{"formula": "PtNi6Sb", "sg": "Fm-3m", "case": "antimony-121 Mössbauer spectra", "xc": "r²SCAN", "Sb isomer shift relative to InSb [mm/s]": 2.51, "quadrupolar coupling constant at the Sb nucleus [mm/s]": 0.00}
{"formula": "YSbO4", "sg": "P21/c", "case": "121Sb Mössbauer spectrum", "xc": "r²SCAN", "Sb isomer shift relative to InSb [mm/s]": 8.21, "quadrupolar coupling constant at the Sb nucleus [mm/s]": -2.67, "electric field gradient (EFG) Vzz at antimony nuclei [×10²¹ V/m²]": 6.09, "Sb quadrupolar asymmetry parameter ηQ": 0.40}
{"formula": "TlRbCsSb", "sg": "Imm2", "case": "antimony-121 Mössbauer spectra", "xc": "r2SCAN+rVV10", "Sb isomer shift relative to InSb [mm/s]": -0.03, "quadrupolar coupling constant at the Sb nucleus [mm/s]": -0.23, "electric field gradient (EFG) Vzz at antimony nuclei [×10²¹ V/m²]": 0.53, "Sb quadrupolar asymmetry parameter ηQ": 0.75}
{"formula": "SbOF3", "sg": "P212121", "case": "antimony-121 Mössbauer spectra", "xc": "r²SCAN", "Sb isomer shift relative to InSb [mm/s]": 8.87, "quadrupolar coupling constant at the Sb nucleus [mm/s]": 7.04, "electric field gradient (EFG) Vzz at antimony nuclei [×10²¹ V/m²]": -16.1, "Sb quadrupolar asymmetry parameter ηQ": 0.39}